Simulation summary

Q: What does r²SCAN give for LaFe$_{2}$Si$_{2}$ (1 0 1) [I4/mmm] (terminated by a half-occupied layer of La over Fe)?
A: The surface energy per unit area is 1.7 J/m^2.

Task: estimate the HSE result for the F–Ti complex (F$_{\mathrm{O}}$–Ti$_{\mathrm{Zr}}$) in baddeleyite (zirconium oxide).
Answer: binding energy (positive means attraction) for (F$_{\mathrm{O}}$–Ti$_{\mathrm{Zr}}$)$^{•}$ from F$_{\mathrm{O}}^{•}$ + Ti$_{\mathrm{Zr}}^{×}$ 0.11 eV, binding energy (positive means attraction) for (F$_{\mathrm{O}}$–Ti$_{\mathrm{Zr}}$)$^{×}$ from F$_{\mathrm{O}}^{•}$ + Ti$_{\mathrm{Zr}}$′ 0.43 eV and binding energy (positive means attraction) for (F$_{\mathrm{O}}$–Ti$_{\mathrm{Zr}}$)′ from F$_{\mathrm{O}}^{×}$ + Ti$_{\mathrm{Zr}}$′ 0.70 eV

Q: What does r²SCAN give for AgHg$_{2}$AlS$_{4}$ (1 0 1) [I$\bar{4}$2m] (terminated by a half-occupied layer of Ag over S)?
A: The half the trace of the surface stress tensor (tensile positive) is -0.3 N/m.

Q: What does r²SCAN give for D019 Fe$_{3}$Ga (10$\bar{1}$1) [P6$_{3}$/mmc] (terminated by 2 Fe over FeGa)?
A: The half the trace of the surface stress tensor (tensile positive) is 0.7 N/m.

Task: estimate the r²SCAN with HSE06 band edges result for a Mg-on-Si antisite defect in wadsleyite (dimagnesium silicate) (in the growth limit that most favours this defect) (remark: further charges may be stable).
Answer: formation energy in the -1 charge state with the Fermi level at the valence band maximum 5.08 eV and formation energy in the -2 charge state with the Fermi level at the valence band maximum 7.92 eV

Q: What does r²SCAN give for α-tungstic oxide (1 1 1) [P4/nmm] (terminated by a half-occupied layer of O over W, from the bulk band edges)?
A: The EA is 7.3 eV.
Experiment gives WO3 (P21/c) an electron affinity of 6.4 eV.

Task: estimate the r²SCAN result for MgAu$_{2}$F$_{8}$ (0 1 1) [P2$_{1}$/c] (terminated by F over F, Au, F and F).
Answer: displacement of surface fluorine atoms away from the middle of the slab -0.23 Å

Q: What does HSE give for La$_{2}$ScCrS$_{6}$ (0 0 1) [P2$_{1}$/c] (terminated by a half-occupied layer of La$_{2}$S$_{2}$ over 2 S, ScCr, 2 S and La$_{2}$S$_{2}$, from the bulk band edges)?
A: The EA is 3.2 eV.

Task: estimate the HSE result for a Cu-on-vanadium antisite defect in RbCu$_{2}$VS$_{4}$ [Ama2].
Answer: E(1+/1−) - E$_{VBM}$ 0.70 eV, E$_{CBM}$ - E(1+/1−) 1.45 eV, E(1−/2−) - E$_{VBM}$ 1.53 eV and E$_{CBM}$ - E(1−/2−) 0.62 eV

Q: What does r²SCAN with HSE06 band edges give for an Ag-on-Zn antisite defect in silver zinc phosphate [P2$_{1}$/c] (remark: further charges may be stable)?
A: The E(0/1−) - E$_{VBM}$ is 1.96 eV and the E$_{CBM}$ - E(0/1−) is 1.64 eV.

Q: What does r²SCAN+rVV10 with HSE06 band edges give for Ta on the In site in zinc-blende indium(III) phosphide [F$\bar{4}$3m]?
A: The unpaired-spin count for q = +2 is 0.00, the unpaired-spin count for q = +1 is 1 and the unpaired-spin count for q = 0 is 2.

Task: estimate the r²SCAN with HSE06 band edges result for Fe on the Zn site in SrZnPF [P4/nmm].
Answer: PL FWHM (300 K, electron capture, initial charge +1) 0.30 eV

Q: What does r²SCAN give for La$_{2}$Ni$_{2}$Al (0 0 1) [C2/c] (terminated by a half-occupied layer of Ni over La)?
A: The electron work function is 3.2 eV.

Q: What does r²SCAN give for barium fluoride phosphate (11$\bar{2}$0) [P6$_{3}$/m] (terminated by a half-occupied layer of Ba$_{4}$F$_{2}$ over O)?
A: The filled surface-state level above E$_{v}$ is 0.36 eV and the half the trace of the surface stress tensor (tensile positive) is 0.6 N/m.

Task: estimate the r²SCAN+rVV10 with HSE06 band edges result for F on Te's site in Mg2TeSe [Cm] (site 2a at 0.43 0 0.8).
Answer: ZPL position for hole capture by a center of charge 0 2.29 eV, reorganization energy for hole capture by the q = 0 defect 1.17 eV, average vibrational quantum for hole capture by a center of charge 0 22 meV, lower limit on the Huang–Rhys factor for hole capture by a center of charge 0 53.9, classical hole capture barrier (q = 0) 0.26 eV and emission peak energy for radiative hole capture in charge state 0 1.12 eV

Q: What does r²SCAN with HSE06 band edges give for an O-site vacancy in BaSr$_{2}$O$_{3}$ [P$\bar{3}$m1] (defect at 2d (1/3, 2/3, 0.82), optimal synthesis conditions for its formation) (remark: further charges may be stable)?
A: The defect formation energy E^f for a mid-gap Fermi level is -1.05 eV.